Simulation summary

GeSe, 2D form
functional: HSE06 hybrid DFT
electron affinity (EA): 3.16 eV

PtNiSiGe(100) surface (P21), t_film = 10.8 Å
functional: PW91
DOS near EF (about ±0.2 eV): 0.389 states/eV per atom

3R-MoS2 (R3m), 2D form, 5L
functional: PBE+D3(BJ)
remark: doubtful
electron affinity (EA): 4.49 eV
measured: MoS2 (P63/mmc): electron affinity = 4 eV

FePtNi6 (P4/mmm), V(Fe)[0] center, 32-atom supercell, referenced to the pure elements
functional: GGA-PBE
defect formation enthalpy ΔHf: 1.83 eV